Computed values

1. BaZnGa2 [R-3m]: r²SCAN ε″ (interband, 3 eV) 15, ε″ (interband, 5 eV) 5.0
2. Mg₅Ag₂Ga₅ [#12]: r²SCAN ε″ (interband, 0.5 eV) 94, ε″ (interband, 0.75 eV) 60, ε″ (interband, 1 eV) 40, ε″ (interband, 1.25 eV) 33, ε″ (interband, 1.5 eV) 33, ε″ (interband, 2 eV) 28
3. CuAu7Ga2Sb2 [I4/mmm]: r²SCAN ε″ (interband, 0.5 eV) 106, ε″ (interband, 0.75 eV) 65, ε″ (interband, 1 eV) 53, ε″ (interband, 1.25 eV) 41, ε″ (interband, 1.5 eV) 29, ε″ (interband, 2 eV) 15
4. Ba2Mg4GaGe3 [P-4m2]: r²SCAN ε″ (interband, 3 eV) 19, ε″ (interband, 5 eV) 5.6
5. Sc₆SnBi₂Te₃ [#12]: r²SCAN+rVV10 ε″ (interband, 0.5 eV) 4.5, ε″ (interband, 0.75 eV) 7.4, ε″ (interband, 1 eV) 8.9, ε″ (interband, 1.25 eV) 10, ε″ (interband, 1.5 eV) 12, ε″ (interband, 2 eV) 12
6. ZrPd₂ [#139]: r²SCAN ε″ (interband, 0.5 eV) 29, ε″ (interband, 0.75 eV) 34, ε″ (interband, 1 eV) 29, ε″ (interband, 1.25 eV) 13, ε″ (interband, 1.5 eV) 8.3, ε″ (interband, 2 eV) 9.5
7. CaLaTe₂ [#123]: r²SCAN+rVV10 ε″ (interband, 3 eV) 1.7, ε″ (interband, 5 eV) 8.6
8. YAsSe [#139]: r²SCAN ε″ (interband, 3 eV) 5.7, ε″ (interband, 5 eV) 11